| Compound | Case | Functional | Remark | Result |
|---|---|---|---|---|
| reaction ZrF₄(g) + Si₂H₆(g) → Zr(SiH₃)F₃(g) + SiH₃F(g) | - | ωB97M-V//ωB97X-D3(BJ) | not checked against measurements | enthalpy of activation at 298 K (singlet pathway, from separated reactants) 134.7 kJ/mol |
| bare Mo(110) | Cl atom (bonded to 3 Mo of the surface) of the adsorbed product of the step SiH2Cl2 → SiH2Cl* + Cl*, coverage 0.89 per nm² | RPBE ΔSCF on r²SCAN+rVV10 geometries | not checked against measurements; the product may have lower forms | chemical shift of the chlorine 2p3/2 binding energy relative to chlorine bonded to silicon in SiH₂Cl₂ vapour, corrected by adding the work function of the adsorbate-free surface -2.52 eV |
| MoO(HCl)(NH₂)Cl* → MoO(NH₂)Cl* + HCl* on the Mo/N-terminated β-Mo₂N(001) surface | - | r²SCAN+rVV10//rev-vdW-DF2 | this method puts whole depositions too far uphill | energy change of the surface reaction, each species adsorbed on its own -0.35 eV |
| gas-phase reaction Rh(C2H4)2Cp → Rh(C2H4)Cp + C2H4 | - | a collision-limit estimate on PBE0-D3(BJ) with Lindemann falloff | not checked against measurements | log10 of an upper bound on the rate constant in s⁻¹ at 300 °C, in 100 Pa of N₂ 2.6 |